Computed values

PBEsol ΔSCF on r2SCAN+rVV10 geometries gives a surface Mo atom (bonded to O and 10 Mo, and to F of the adsorbate; 1.1 Å below the adsorbate-free surface's top heavy atom) beside intact adsorbed HF on O(2×1)/Mo(110) with threefold-hollow adsorption at θ_O = 0.5 (surface coverage 0.89 nm⁻²) (remark: its lab check passed, but had no case like this; at best metastable, as a reacted form is lower) a Mo 3d5/2 BE (vs. EF, one-point calibration to experiment) of 228.04 eV and a Mo 3d5/2 core-level shift with respect to the substrate line of 0.14 eV.